At the HSE level, Ba₂CoAgC [P4/mmm] (under 1.5 GPa pressure) (remark: without LO-TO splitting) shows an ω_max(Γ) of 623 1/cm.